First-principles data

the reaction MoF6(g) + 21/2 SiH2Cl2(g) → MoSi2(s) + 3/2 SiF4(g) + 7 SiHCl3(g) + 7 H2(g); rev-vdW-DF2 (remark: this method missed its lab check, putting depositions too far uphill); ΔE_el for the reaction -8.34 eV; thermodynamic driving force as ΔG of reaction at 200 °C, each gas at 1 bar -10.02 eV; thermodynamic driving force as ΔG of reaction at 300 °C, each gas at 1 bar -10.32 eV; thermodynamic driving force as ΔG of reaction at 400 °C, each gas at 1 bar -10.64 eV
Ge(100)(2×1) with two Br atoms per dimer (one on each Ge), etch step (*Ge)GeBr3 + HCl(g) → *GeH + GeBr3Cl(g) (HCl breaking the last Ge-Ge back bond; once the site has reacted with 2 Br2), periodic slab with a lateral area of 1.28 nm²; HSE06-D3(BJ)//r2SCAN+rVV10 with a ωB97M-V cluster correction (remark: not checked against measurements; includes the strain of a crowded layer); ΔE_ads prior to reaction (< 0 when bound) -0.18 eV
wurtzite ZnO (P63mc), Ru on Zn's site, charge 0, spin 2, about Cs symmetry, nucleus: O with 4 Zn at 1.97 to 1.98 Å, 3.59 Å from the atom with the most spin; HSE06; ¹⁷O principal hyperfine coupling constant (smallest in magnitude) -0.17 MHz; oxygen-17 hyperfine interaction tensor eigenvalue with the middle absolute value -0.21 MHz; largest-magnitude principal value of the ¹⁷O hyperfine tensor -1.18 MHz; core-polarization contribution to the ¹⁷O isotropic hyperfine coupling constant 0.10 MHz
amorphous Ga-Zn oxide (Ga:Zn = 1:1), O atom (bonded to 2 Ga and 1 Zn at 1.82 to 1.96 Å), defect-free, quenched sample 3; r2SCAN with semicore states (remark: such values missed their lab check; a learned potential made the glass); nuclear quadrupole coupling constant C_Q of ¹⁷O 4.54 MHz